When tetragonal Zn-Os-Pd compound ZnOsPd6 (space group P4/mmm, no. 123) is calculated with optPBE-vdW, the density of states within about 0.2 eV of the Fermi level is 1.047 states/eV per atom.

We ran GGA-PBEsol on tetragonal Ti-Pt-Al compound TiPt2Al (space group P4/mmm, no. 123) and found that its density of states within about 0.2 eV of the Fermi level is 0.671 states/eV per atom, its mean Fermi velocity is 3.794 10⁵ m/s, its Poisson's ratio (Hill average) is 0.332, its longitudinal speed of sound in a polycrystal is 4.901 km/s, its transverse speed of sound in a polycrystal is 2.461 km/s and its elastic Debye temperature is 336.5 K.

When tetragonal Hf-Co-Ga compound Hf3Co4Ga (space group P4/mmm, no. 123) is calculated with r²SCAN, the density of states within about 0.2 eV of the Fermi level is 0.325 states/eV per atom, the spin polarisation near the Fermi level is 70.30 % and the largest spin moment on one atom is 1.178 μB.

We ran r²SCAN on Ba2PbGeO6 (space group P4/mmm) and found that its density of states within about 0.2 eV of the Fermi level is 0.319 states/eV per atom.

When CrV3P4 (space group Pm) is calculated with r²SCAN, the density of states within about 0.2 eV of the Fermi level is 0.516 states/eV per atom.

When orthorhombic Y-Pb compound YPb2 (space group Cmcm, no. 63) is calculated with r²SCAN, the density of states within about 0.2 eV of the Fermi level is 0.463 states/eV per atom.

We ran r²SCAN on tetragonal Mg-La-Ni-In compound MgLa2NiIn (space group P4/mmm, no. 123) (under +4.5% shear between [110] and [001]) and found that its density of states within about 0.2 eV of the Fermi level is 0.774 states/eV per atom, its energy relative to the unstrained cell is 4.173 meV/atom and its shear stress is 1.042 GPa.

We ran BEEF-vdW on Ti2Sn (space group P63/mmc) and found that its density of states within about 0.2 eV of the Fermi level is 0.593 states/eV per atom.

We ran LDA on tetragonal La-Lu-Sc-Ga compound La2LuScGa4 (space group P4/mmm, no. 123) and found that its density of states within about 0.2 eV of the Fermi level is 0.629 states/eV per atom.

When Fe3Co3Pt4 (space group P3m1) is calculated with rVV10, the density of states within about 0.2 eV of the Fermi level is 1.036 states/eV per atom, the spin polarisation near the Fermi level is -42.70 % and the largest spin moment on one atom is 2.770 μB.

We ran GGA-PBEsol on orthorhombic monostrontium ruthenate (space group Imma, no. 74) (+2% (010) biaxial strain, out-of-plane dimension fixed) and found that its density of states within about 0.2 eV of the Fermi level is 0.460 states/eV per atom, its spin polarisation near the Fermi level is -26.17 %, its largest spin moment on one atom is 1.306 μB, its energy relative to the unstrained cell is 11.85 meV/atom and its mean in-plane stress, positive in tension is 8.045 GPa. Experimentally, unstrained SrRuO3 (perovskite, Pnma) has an ordered moment of 1.4 μB (for Ru, neutron diffraction).

We ran r²SCAN on monoclinic In3AlN2As2 (space group Pm, no. 6) (lattice fixed to that of Ga3AlN2As2) and found that its density of states within about 0.2 eV of the Fermi level is 0.134 states/eV per atom.